Computed values

According to r2SCAN+D3(BJ)-ATM, a Ti-for-Sb substitution in a sheet of Cu2Sb2S5 (1 in 8) (remark: doubtful: the cells may differ in a second way, such as a distortion that only some of them made, so their differences needn't come from the stated change) has a near-Fermi-level density of states (DOS, window half-width ≈ 0.4 eV) of 0.491 states/eV per atom. At the r²SCAN level, the (11-20) face of AgInSe2 [P3m1] (8.6 Å film) shows an ionization potential of 5.69 eV. At the PET-MAD-S 1.6 (machine-learned potential) level, a neutral missing Ir atom in IrPtCuAl [F-43m] (32-atom cell, from the pure elements) shows an E_f of 0.24 eV. According to HSE06+D3(BJ), a sheet of HfTaSe2Te2 [C2/m] (1 layer) (remark: doubtful: it includes the strain energy of another functional's geometry) has an E_f of -0.70 eV atom⁻¹. At the SCAN+rVV10 level, a Ti-for-Zr substitution in ZrTa2Si2 [P4/mbm] (1 in 6) shows a near-Fermi-level density of states (DOS, window half-width ≈ 0.4 eV) of 0.303 states/eV per atom. According to HSE06, IrWO5 [Amm2] has an E_f of -1.30 eV atom⁻¹. According to r²SCAN, the (11-20) face of RuNi [P3m1] (5.3 Å film) has a near-Fermi-level density of states (DOS, window half-width ≈ 0.2 eV) of 1.221 states/eV per atom, a spin polarization near the Fermi level of -21.89 % and a maximum atom-resolved spin moment of 1.760 Bohr magnetons. According to PET-OMat-S (machine-learned potential), a Nb-for-Sn substitution in Cu3Au-type Ni3Sn (1 in 8) has an energy of substitution of -0.42 eV.